Computed values

Mg2FeH6 (Fm-3m); DFT-PBEsol; ΔH_f -0.38 eV per atom [experiment: formation enthalpy -247.2 kJ/mol]
SrSc2O4 (P21/m); DFT-PBEsol; ΔH_f -3.42 eV per atom
Ti2PtNiCu2Al2 (P-4m2); WC (remark: doubtful: it includes the strain energy of another functional's geometry); ΔH_f -0.61 eV per atom
hexagonal LaHgSi (P63/mmc, no. 194); DFT (r2SCAN); ΔH_f -0.62 eV per atom
rhombohedral KBiTe2 (R-3m, no. 166); DFT (LDA); ΔH_f -0.65 eV per atom
Cs3RbCl4 (Cmmm); MS1; ΔH_f -2.10 eV per atom
monoclinic Sr2Ag4AlPbGe2 (C2, no. 5); hybrid DFT (HSE06); ΔH_f -0.30 eV per atom
ZnGaAsO (Pca21); hybrid DFT (HSE06); ΔH_f -0.86 eV per atom